formula; symmetry; system; method; remark; result; lab value
Os2Sb2TeS; P-1, triclinic; -2.4% uniaxial strain along [010]; PBEsol; -; "directional harmonic mean hole mass ⟨1/mh*⟩⁻¹ 0.655 m₀; strain energy per atom 7.872 meV per atom; uniaxial stress (tension positive) -5.184 GPa"; -
ZrFe2Sn; Fm-3m, cubic; -; r²SCAN+SOC; doubtful: a missing or small moment may come from starting with too little spin, or none; directional harmonic mean hole mass ⟨1/mh*⟩⁻¹ 0.345 m₀; -
Cs2KRbMg2Cd2Sb4; Fmm2, orthorhombic; -; r2SCAN; -; directional harmonic mean hole mass ⟨1/mh*⟩⁻¹ 0.425 m₀; -
In3GaSe3S; Cm, monoclinic; +2% biaxial strain in the (100) plane; r²SCAN+D3(BJ); -; "directional harmonic mean hole mass ⟨1/mh*⟩⁻¹ 0.210 m₀; strain energy per atom 6.197 meV per atom; ⟨σ∥⟩ (tension positive) 1.795 GPa"; -
C5H4I2OS2; C2/c, monoclinic; -; r²SCAN+D3(BJ); -; "directional harmonic mean hole mass ⟨1/mh*⟩⁻¹ 0.904 m₀; isotropic shear modulus μ (Hill approximation) 7.22 GPa; aggregate Young's modulus Y (VRH) 17.99 GPa; Poisson's ratio νH in the Hill approximation 0.245"; -
YbOCl; R-3m, rhombohedral; -3% uniaxial strain along [11-20], other dimensions held; r²SCAN+D3(BJ); 4f levels left out; "directional harmonic mean hole mass ⟨1/mh*⟩⁻¹ 1.722 m₀; strain energy per atom 8.514 meV per atom; uniaxial stress (tension positive) -4.964 GPa"; -
8H-ZnS; -; +1.2% biaxial strain in the (11-20) plane; r2SCAN; -; "directional harmonic mean hole mass ⟨1/mh*⟩⁻¹ 0.485 m₀; strain energy per atom 2.333 meV per atom; ⟨σ∥⟩ (tension positive) 1.715 GPa"; unstrained ZnS (phase not stated): hole mass 0.59 m_e
Li2CdTe2; P21/m, monoclinic; at 1 GPa; PBEsol; -; directional harmonic mean hole mass ⟨1/mh*⟩⁻¹ 0.332 m₀; -